Task: estimate the PBEsol result for Ga2In3N5 [R3m, rhombohedral] (remark: doubtful: the gap is so narrow that the bands may be crossed or inverted).
Answer: calculated smallest direct gap 0.018 eV

Q: What does PET-OMat-S (machine-learned potential) give for Ga2InNAs2 [Cm]?
A: The volume is 20.6 Å³ per atom.

Task: estimate the PET-MAD-S 1.6 (machine-learned potential) result for Tl2MgF4 [I4/mmm].
Answer: lowest optical phonon at the zone centre (negative if imaginary) 36.92 cm⁻¹

Task: estimate the PET-OMAD-S (machine-learned potential) result for CaMg2La [Immm].
Answer: volume 30.1 Å³ per atom

Task: estimate the r2SCAN result for CdZnSrF6 [P312, trigonal].
Answer: lowest optical phonon at the zone centre (negative if imaginary) 55.28 cm⁻¹, mean electronic relative permittivity 2.204 and long-wavelength refractive index (mean over directions) 1.485

Q: What does PBEsol give for RuCoF6 [R-3, rhombohedral] (3 GPa)?
A: The lowest optical phonon at the zone centre (negative if imaginary) is 152.1 cm⁻¹.

Q: What does MACE-MPA-0+D3(BJ) (machine-learned potential) give for PtNa2S2 [Immm, orthorhombic]?
A: The bulk modulus is 52 GPa.

Task: estimate the PET-MAD-S 1.6 (machine-learned potential) result for Pb2Y [Cmcm, orthorhombic] (biaxially strained by -0.75% in the (100) plane).
Answer: lowest optical phonon at the zone centre (negative if imaginary) 28.96 cm⁻¹

Q: What does HSE06 give for Cd2HgBeS4 [R3m, rhombohedral] (at the lattice parameters of BeHgZn2S4)?
A: The calculated smallest direct gap is 2.110 eV.

Task: estimate the HISS+SOC result for Cu2MgSe2 [P-3m1, trigonal].
Answer: calculated band gap 2.04 eV

Task: estimate the vdW-DF3-opt2 result for AuCa2P [Fm-3m, cubic] (remark: without LO-TO splitting).
Answer: highest zone-center phonon frequency 199 cm⁻¹

Q: What does rMS-RPBEl give for Sc2CoPd [P4/mmm]?
A: The formation energy is -0.67 eV per atom.